r²SCAN gives the (110) surface of Pb2CdSnTe4 (space group P4mm) (6.3 Å film) an avg. NN distance r_NN of 2.944 Å, a film thickness (nucleus to nucleus) of 3.483 Å and a shortest nearest-neighbor distance of 2.857 Å. r²SCAN gives the (110) surface of Mg3Sc4Al (space group P4/mmm) (12.3 Å film) an avg. NN distance r_NN of 3.016 Å, a film thickness (nucleus to nucleus) of 10.29 Å and a shortest nearest-neighbor distance of 2.902 Å. r²SCAN gives a Ta2CoSi2(100) slab (space group C2/m) (4.2 Å thick film) an avg. NN distance r_NN of 2.418 Å, a film thickness (nucleus to nucleus) of 3.773 Å and a shortest nearest-neighbor distance of 2.181 Å. r²SCAN gives a Ni5Ga6(001) slab (space group Immm) (11.9 Å thick film) an avg. NN distance r_NN of 2.424 Å, a film thickness (nucleus to nucleus) of 10.17 Å and a shortest nearest-neighbor distance of 2.375 Å.